First-principles data

ωB97M-V/SMD//B3LYP-D4 gives Si–N bond scission by aqueous HF/CH3COOH in the SiN_x model cluster Si(NH2)3-NH2 (3 further explicit waters, etchant at 1 mol/L, its parts already together, associative path) (remark: this method missed its lab check; ωB97M-V's Si-N barriers are far below those from measured etch rates) a gas-phase electronic part of the Gibbs energy barrier at 25 °C of 59.3 kJ/mol, a continuum solvation part of the Gibbs energy barrier at 25 °C of -29.9 kJ/mol, a zero-point part of the Gibbs energy barrier at 25 °C of 2.9 kJ/mol, a thermal enthalpy part of the Gibbs energy barrier at 25 °C of -4.7 kJ/mol and an entropic (-TΔS) part of the Gibbs energy barrier at 25 °C of 11.7 kJ/mol.
LAK on r2SCAN geometries predicts that an O atom (bonded to 1 In and 2 Ga; 3.88 Å from the defect) at interstitial H (charge +1; as a hydroxyl; nearest metals Ga at 2.4 Å, In at 2.7 Å, Ga at 2.8 Å, In at 2.9 Å and In at 3.1 Å) in a-In-Ga-O (cation ratio In:Ga = 1:1) (remark: such values missed their lab check; a learned potential made the glass; includes a lasting rearrangement of the glass) has a quadrupole coupling C_Q of ¹⁷O of 5.77 MHz.
LAK on r2SCAN geometries gives hexagonal ZnO (P63mc) in which Ti substitutes for 2.08% of the Zn (dopant concentration 8.8×10²⁰ cm⁻³) (periodic array of neutral dopants, at the undoped r2SCAN lattice, no spin-orbit coupling) (remark: the same calculation in HSE06 missed its lab check) a rise of the absorption edge (undoped host with as many electrons in rigid bands) of 1.615 eV, an optical effective mass (undoped host with as many electrons in rigid bands) of 0.520 m_e and a unscreened plasma energy (undoped host with as many electrons in rigid bands) of 2.16 eV.
ωB97M-V//ωB97X-D3(BJ) predicts that gaseous AlH(NH2) (name: amidohydridoaluminium) has a Al 3p share of the orbital emptied by vertical ionization of 43 %, a Al 3s share of the orbital emptied by vertical ionization of 32 %, a H 1s share of the orbital emptied by vertical ionization of 13 %, a share of the orbital emptied by vertical ionization that lies outside the free atoms' occupied shells of 6 % and a root-mean-square radius of the orbital emptied by vertical ionization of 1.7 Å.
DFT-r2SCAN gives a vanadium substitutional on Zr in t-zirconium oxide a Bader charge of the V atom (defect charge +1) of 2.33 e, a Bader charge of the V atom (defect charge 0) of 2.17 e, a Bader charge of the V atom (defect charge -1) of 1.94 e and a Bader charge of the V atom (defect charge -2) of 1.56 e.
r2SCAN-D4//ωB97X-D3(BJ) gives the gas-phase abstraction Al(CH3)2Cl + H → Al(CH2)(CH3)Cl + H2 (remark: the same calculation in ωB97M-V missed its lab check on activation energies) an activation enthalpy at 298 K (from separated reactants, doublet path) of 2.8 kJ/mol.
PBEsol ΔSCF on r2SCAN+rVV10 geometries predicts that a Br atom (bonded to Ti, and to Ru of the surface; one of 2 alike) of intact adsorbed TiBr4 on pristine Ru(0001) (coverage 0.99 per nm²) (remark: its lab check passed, but had no case like this; partly dissociated, with a bond stretched by over 18%) has a core-level Br 3d5/2 binding energy (from the Fermi level, calibrated to one measured line) of 69.12 eV.
r2SCAN+rVV10 gives a full inhibitor layer of ethanol (bound by EtOH + OH* → C2H5O* + H2O) on amorphous TiO2 with 4.1 OH per nm² (1.46 nm² cell, 4.1 molecules per nm²) (remark: one patch of a glass that a learned potential made; sensitive to the site) a highest occupied level of the slab (relative to vacuum) of -6.23 eV and a lowest unoccupied level of the slab (relative to vacuum) of -3.24 eV.
RPBE//r2SCAN+rVV10 predicts that the removal of one surface atom as WCl5(g) on W(110) + 10.6 Cl/nm² (adsorbed on the bare surface) (0.85 nm² cell) (remark: not checked against measurements; an upper bound) has a removal energy (at the easiest site found, with any ligands taken from the surface) of 4.19 eV.
rev-vdW-DF2 predicts that CHCCH adsorbed on Rh(111) (remark: this method missed its lab check) has a formation energy (against CH4(g) and H2(g)) of 3.07 eV.
transition-state theory on optB88-vdW//r2SCAN+rVV10 gives the reaction MoO2Cl2 → MoO2Cl* + Cl* at a full inhibitor layer of ethanol (bound by EtOH → C2H5O* + ½ H2; 5.9 per nm²), less one molecule per cell, on bare Mo(110) surface (1.54 nm² cell, gas at 10 Pa) (remark: not checked against measurements; an unconfirmed saddle; the product can fall back, so it assumes a further step that takes 1 s; the reference layer relaxed to a lower form; with estimated vibrations) a log10 of the net rate per site in s⁻¹, ignoring competing reactions (250 °C) of 0.4, a log10 of the net rate per site in s⁻¹, ignoring competing reactions (400 °C) of 0.3 and a log10 of the net rate per site in s⁻¹, ignoring competing reactions (550 °C) of 0.3.
LAK on r2SCAN geometries predicts that a Zn atom (neighbours O at 1.87, 1.89 and 1.94 Å; nearest metal Ga at 2.94 Å; 2.23 Å from the defect) at interstitial H (charge +1; as a hydroxyl; nearest metals Zn at 2.2 Å, Zn at 2.5 Å, In at 2.6 Å, In at 2.8 Å and In at 2.8 Å) in amorphous phase of In-Ga-Zn-O with 1:1:2 cation stoichiometry (remark: such values missed their lab check; a learned potential made the glass) has a quadrupole coupling C_Q of ⁶⁷Zn of 50.8 MHz and a field-gradient asymmetry η of 0.34.